First-principles data

| Crystal | Space group | Case | Theory | Remark | Energy relative to the ferromagnetically initialized configuration [meV per V atom] |
|---|---|---|---|---|---|
| calcite-type vanadium borate | - | ↑↓↑↓ spin stacking of (0001) planes | optB86b-vdW | doubtful: it includes the strain energy of another functional's geometry | 116.9 |
| Hf₃VCN₃ | Amm2 | ISPIN = 1 | r²SCAN | doubtful: it includes the strain energy of another functional's geometry | 272.6 |
| Ta₂VO₆ | P4₂/mnm | ↑↓↑↓ spin stacking of (001) planes | r2SCAN0 | doubtful: it includes the strain energy of another functional's geometry | 51.24 |
| orthorhombic PVO₄ | Cmcm | ISPIN = 1 | LAK | doubtful: it includes the strain energy of another functional's geometry | 1428 |
| NaVPO5 | C2/c | spins alternating (001) planes | r2SCAN+rVV10 | doubtful: it includes the strain energy of another functional's geometry | 12.53 |
| TaNbV₂O₈ | P1̄ | ISPIN = 1 | r²SCAN | doubtful: it includes the strain energy of another functional's geometry | 932.9 |
| rutile vanadium dioxide | P4₂/mnm | ISPIN = 1 | GGA-PBE | doubtful: it includes the strain energy of another functional's geometry | 81.23 |
| Na₂VAlO₄ | C2/m | ISPIN = 1 | GGA-PBE | doubtful | 564.5 |
| V₆GaSn | Pm3̄ | ISPIN = 1 | GGA-PBE | doubtful: it includes the strain energy of another functional's geometry | 4.54 |
| HfVO₄ | P2₁ | ISPIN = 1 | GGA-PBE | doubtful | 228.1 |